When monoclinic Cs2W(O2)4 (No. 14) is calculated with r2SCAN shifted to the HSE06 gap, the refractive index n (λ → ∞) is 1.72, the optical dielectric constant is 2.97, the refractive index at a wavelength of 589 nm is 1.75, the static electronic birefringence is 0.040, the birefringence at 589 nm is 0.039 and the Abbe's number is 40.